Calculated properties

| Compound | Symmetry | System | Method | E_sol(P_N) [eV] | Solution energy of P on the N site at saturation [eV] | P_N defect relaxation volume ΔV_rel [Å^3] |
|---|---|---|---|---|---|---|
| hexagonal ZnHf4N3 | No. 194 | P at infinite dilution | r2SCAN | -0.67 | 2.09 | 9.8 |
| TaN | P-62m | dilute P solute | r2SCAN | 1.99 | 3.66 | 11.7 |
| monoclinic Ti5TaN6 | No. 12 | P at infinite dilution | r2SCAN | 1.88 | 3.55 | 11.5 |
| orthorhombic YTaN2 | No. 62 | P at infinite dilution | r2SCAN | 0.15 | 2.31 | 11.8 |
| orthorhombic HfTi4N6 | No. 63 | P at infinite dilution | r2SCAN | 3.82 | 5.61 | 11.3 |
| Ti2SiN | P63/mmc | dilute P solute | r2SCAN | 0.90 | 2.33 | 12.8 |